According to r2SCAN+rVV10, Ga₂PSb [Cm, No. 8] has a volume of 24.0 Å³ per atom.

According to DFT (LDA), BiInNa₂Te₄ [P2/m, No. 10] has a volume of 30.0 Å³ per atom.

At the hybrid DFT (HSE06) level, CuNi₂Si [I4/mmm, No. 139] shows a volume of 10.8 Å³ per atom.

According to HSE12s, NbNiSn [F4̄3m, No. 216] (at 3 GPa) has a volume of 17.1 Å³ per atom.

According to DFT (r2SCAN), AlMnNb [P6₃/mmc, No. 194] has a volume of 15.7 Å³ per atom.

At the DFT (PBEsol) level, As₆C₆Mn₂Ru [P3̄1m, No. 162] shows a volume of 20.1 Å³ per atom.

According to DFT (LDA), VRu2Zn [P4/mmm] (-1.5% uniaxial strain along [110]) has a volume of 12.7 Å³ per atom.

According to HSE06+D3(BJ), HfS₅SeTiZr [Cm, No. 8] has a volume of 20.7 Å³ per atom.